Computed values

scalar-relativistic r2SCAN run on an isolated pair of neutral He and Sc atoms, lowest electronic state found, spin-unrestricted finished: Nα − Nβ at R = 0.25 Å = 3, Nα − Nβ at R = 0.3 Å = 3, Nα − Nβ at R = 0.35 Å = 3, Nα − Nβ at R = 0.4 Å = 3, Nα − Nβ at R = 0.45 Å = 3, Nα − Nβ at R = 0.5 Å = 3
RPBE//rev-vdW-DF2 run on Hf(NH2)Cl3(ads) on HfN(100) with Hf/N termination (remark: the same calculation in rev-vdW-DF2 missed its lab check; the program warned about an electronic state) finished: formation energy referenced to solid Hf and gas-phase HCl, NH3 and H2 = -7.32 eV
ωB97M-V//ωB97X-D3(BJ) run on the gas-phase dissociative ionization e⁻ + HfF2(NH2) → HfF(NH2)⁺ + F + 2 e⁻ (remark: not checked against measurements) finished: thermochemical onset at 0 K = 13.64 eV
HSE06 run on substitutional F at the O site in amorphous InGaZnO4 quenched at 3 K/ps, at an O site originally bonded to Zn at 2.02 Å, In at 2.07 Å, Zn at 2.10 Å, In at 2.12 Å, Fermi level at the conduction band minimum, against ½F2 and ½O2 (remark: a learned potential made the glass; not checked against measurements; one site in one model) finished: E_f (q = +1) = -0.95 eV
r2SCAN ΔSCF on r2SCAN+rVV10 geometries run on hydroxylated α-Al2O3(0001) slab carrying 15.3 bridging OH groups per square nanometer of surface, O atom (bonded to C and Hf) of intact adsorbed Hf(OMe)4, coverage 0.73 per nm² (remark: not checked against measurements) finished: O 1s CLS vs. the central O of C–O–Hf in gaseous Hf(OMe)4 = -2.39 eV, initial-state part of the O 1s shift (relative to O bonded to C and Hf in gaseous Hf(OMe)4) = -1.59 eV, final-state (screening) part of the O 1s shift (relative to O bonded to C and Hf in gaseous Hf(OMe)4) = -0.80 eV
ωB97X-D3(BJ) run on SiH2I2 + Zn(C2H5)2 → SiH2ICH2CH3 + Zn(C2H5)I TS (ligand exchange, gas phase), singlet path finished: breaking Si–I bond length = 2.50 Å, Si-I Mayer bond order (breaking bond) = 0.95, breaking Zn–C bond length = 2.10 Å, Zn-C Mayer bond order (breaking bond) = 0.58, bond-forming Si···C distance = 2.39 Å, Mayer bond order (MBO) of the Si–C bond being formed = 0.44
rev-vdW-DF2 run on NH3/Ir(111), clean surface, coverage 0.98 per nm², intact finished: shortest bond from adsorbate N to surface Ir = 2.15 Å
ωB97M-V/SMD//B3LYP-D4 run on the aqueous cleavage of the Si-O bond of Si(CH2NH2)(OH)2-OSiH3 (a cluster model of a low-k film or a silane's monolayer) by acid hydrolysis with H3O⁺, 3 further explicit waters, etchant at 1 mol/L, associative path (remark: this method missed its lab check) finished: electronic energy change on forming the reactant complex from the isolated reactants = -128.9 kJ mol⁻¹, electronic energy of TS1 (Si–O bond formation and 2 H transfers) relative to the separated reactants = -66.6 kJ mol⁻¹, adduct-intermediate electronic energy measured from the reactants at infinite separation = -70.2 kJ mol⁻¹, E_elec(TS2, Si–O breaking and H transfer) − E_elec(separated reactants) = -62.2 kJ mol⁻¹, E_elec(PC) rel. to isolated reactants = -112.4 kJ mol⁻¹
scalar-relativistic LDA run on neutral Sc atom interacting with a neutral Pt atom in vacuum, lowest electronic state found, classical scattering by the repulsive part of the potential, by centre-of-mass energy (remark: not checked against measurements) finished: σm at 100 eV = 4.06 Å², σm at 300 eV = 2.67 Å², σm at 1000 eV = 1.53 Å², σm at 3000 eV = 0.816 Å²
r2SCAN + Boltzmann transport with a constant mean free path run on W3NiB3 in #63, r2SCAN structure, axes a < b < c (remark: this method missed its lab check) finished: ordinary RH at 295 K (H ∥ a, low-field limit, negative if electron-like) = -3.56 ×10⁻¹⁰ m³/C, ordinary Hall coefficient R0 at 295 K in a weak field parallel to b (negative for electron-like carriers) = -1.03 ×10⁻¹⁰ m³/C, ordinary weak-field Hall coefficient at 295 K with the field along the c axis (negative for electron-like carriers) = -2.05 ×10⁻¹⁰ m³/C, ordinary RH at 295 K (low-field limit, directional average, negative if electron-like) = -2.22 ×10⁻¹⁰ m³/C
r2SCAN run on PtAl in #198, unsupported 2.93-nm-thick nanosheet with (100) faces, made, 24 atomic layers, both faces Al/Pt-terminated and cut 0.92 Å above the next Al/Pt layer, 300 K, current along the more conductive in-plane <100> axis, by projection on atomic spheres finished: G_surf/G_total (ballistic, surface states having over 75% of their weight within 5 Å of the surface) = 43 %
transition-state theory on HSE06-D3(BJ)//r2SCAN+rVV10 run on a-SiO2 (4.1 OH/nm²), reaction O-H* + Mo(C6H6)2 → O-Mo(C6H6)(C6H6·H)* at a full inhibitor layer of (dimethylamino)trimethylsilane (bound by SiMe3(NMe2) + H* → SiC3H9* + C2H7N; 2.8 per nm²), 1.45 nm² cell, gas at 10 Pa (remark: not checked against measurements; a spectator ligand has slipped on or left its metal; one patch of a glass that a learned potential made; the slab has a lower form; with estimated vibrations) finished: Ea(from adsorbed state, 250 °C) in the Arrhenius rate law = 3.53 eV, base-10 logarithm of the unimolecular rate constant from the adsorbed state in s⁻¹ at 250 °C = -22.0, log10(k_rev/s⁻¹) at 250 °C = 4.0
r2SCAN+rVV10 run on hydrogen-terminated silicon (111) with one Si-H bond per top-layer atom, etch step (*Si)3Si(NH2) + HCl(g) → (*Si)2SiCl(NH2) + *SiH (HCl breaking the Si-Si back bond), 1.15 nm² cell finished: zero-point energy term ΔZPE in the reaction barrier from the adsorbed state = -0.08 eV, zero-point energy difference, transition state minus isolated reactants = -0.01 eV, ΔE_ZPE of adsorption into the pre-reaction state = 0.07 eV, ΔZPE_rxn (separated reactants → product) = 0.08 eV
r2SCAN+rVV10 run on Nb on Re(0001) in pseudomorphic registry (remark: this method missed its lab check on wetting) finished: ΔE per atom for adding monolayer 1 from unstrained bulk metal (< 0 for wetting) = 0.06 eV, energy cost per atom of growing monolayer 2 from strain-free bulk metal = 0.28 eV, energy cost per atom of growing monolayer 3 from strain-free bulk metal = 0.27 eV, change in surface free energy from the first ML at 0 K, with the metal chemical potential set to the bulk metal = 0.15 J/m2, per-atom atomization energy of the first adsorbed monolayer, to free atoms and the bare substrate = 6.70 eV, energy cost per atom of placing the first monolayer in the second layer, with the substrate's top layer above it = 0.38 eV
ωB97M-V//ωB97X-D3(BJ) run on gaseous Ni(CO)2(PF3), name: dicarbonyl(trifluorophosphine)nickel finished: cation relaxation energy (E_relaxed − E_neutral geometry) = -0.72 eV, E(anion//anion) − E(anion//neutral) = -0.25 eV
r2SCAN run on C in #227, brittle cleavage parallel to the (100) crystallographic plane, cut between atomic planes 0.89 Å apart (remark: on a k-mesh that may miss the band edges) finished: theoretical Eg with the two halves rigidly pulled apart by 1.05 Å = 0.00 eV, theoretical Eg with the two halves rigidly pulled apart by 1.4 Å = 0.00 eV, theoretical Eg with the two halves rigidly pulled apart by 1.9 Å = 0.00 eV, theoretical Eg with the two halves rigidly pulled apart by 2.6 Å = 0.00 eV, theoretical Eg with the two halves rigidly pulled apart by 3.6 Å = 0.00 eV
ωB97X-D3(BJ) run on O-transfer channel of the gas-phase MoOCl4 + CO reaction leading to MoCl4 + CO2 finished: singlet TS entropy relative to isolated reactants (T = 298 K, p = 1 bar) = -152.3 J/(mol K), ΔE_ZPE (singlet TS minus separated reactants) = 6.6 kJ mol⁻¹
scalar-relativistic r2SCAN run on an isolated pair of neutral Ca and Ir atoms, lowest electronic state found, classical scattering by the repulsive part of the potential, by centre-of-mass energy (remark: not checked against measurements) finished: σm at 100 eV = 4.08 Å², σm at 300 eV = 2.65 Å², σm at 1000 eV = 1.50 Å², σm at 3000 eV = 0.791 Å²
r2SCAN run on Nb in #229, bound vacancy–hydrogen pair, H next to 5 Nb finished: Eb of interstitial H to the vacancy (no ZPE, Eb > 0 for attraction) = 0.32 eV, interstitial H–vacancy binding energy including zero-point energy (positive = attractive) = 0.40 eV
transition-state theory on optB88-vdW//r2SCAN+rVV10 run on W (110), bare, reaction ZrCl4 → ZrCl3* + Cl* at a full inhibitor layer of (dimethylamino)trimethylsilane (bound by SiMe3(NMe2) → SiC5H14N* + ½ H2; 2.0 per nm²), 1.48 nm² cell, gas at 10 Pa (remark: not checked against measurements; a higher saddle may lie on the way; an unconfirmed saddle; the inhibitors move aside, over an unknown barrier; the product can fall back, so it assumes a further step that takes 1 s; with estimated vibrations) finished: log₁₀ of the net reaction rate per surface site (s⁻¹) at 150 °C, side reactions ignored = 4.2, log₁₀ of the net reaction rate per surface site (s⁻¹) at 250 °C, side reactions ignored = 4.1, log₁₀ of the net reaction rate per surface site (s⁻¹) at 350 °C, side reactions ignored = 2.5
r2SCAN+rVV10 run on clean TiN(100), reaction AlMe2(OiPr) → AlMe2* + OiPr* (AlMe2(OiPr) = isopropoxodimethylaluminium), 1.16 nm² cell (remark: not checked against measurements; a structure isn't fully relaxed) finished: reaction energy from the separated reactants to the adsorbed products = -1.39 eV
transition-state theory on rev-vdW-DF2//r2SCAN+rVV10 run on Cu native-oxide surrogate, Cu2O(100) with 5.6 bridging OH per square nanometer, HfCl4 adsorbed on a full inhibitor layer of butanethiol (bound by BuSH + OH* → C4H9S* + H2O; 5.6 per nm²), less one molecule per cell,, 1.43 nm² cell, gas at 10 Pa (remark: not checked against measurements; with estimated vibrations) finished: log10 θ_mol,eq (fractional, non-reactive) at 250 °C = -10.0
PBE0-D3(BJ) run on gaseous MoCl4(thf)2, thf: tetrahydrofuran finished: Mo-L bond length (L bound through Cl) = 2.357 Å, Mo-L bond length (L bound through O) = 2.054 Å, IAO atomic charge at the Mo center = 1.27 e, net atomic charge of the central molybdenum atom by Bader partitioning = 2.08 e
PBEsol on HSE06 geometries run on Hf0.5Zr0.5O2 on Si(001) with an interfacial SiO2 layer, model's 5 O atoms bonded to one Hf, one Si and one Zr in the amorphous Hf0.5Zr0.5O2 in a stack (remark: atoms' shifts narrowly missed their lab check; one small model of the interface; includes this model's interface dipole) finished: average initial-state O 1s XPS shift from the mean binding energy inside the amorphous SiO2 on the top side of the channel = 0.15 eV, minimum initial-state O 1s core-level shift relative to the mean binding energy inside the amorphous SiO2 on the top surface of the channel = -0.09 eV, highest O 1s binding energy shift neglecting final-state effects, measured from the average line inside the amorphous SiO2 atop the channel = 0.37 eV